PBE0-D3(BJ)//ωB97X-D3(BJ) gives the gas-phase dissociative ionization e⁻ + SnH3(OiPr) → SnH3 + OiPr⁺ (rearranged) + 2 e⁻ (remark: not checked against measurements) a 0 K thermochemical threshold energy of 8.80 eV.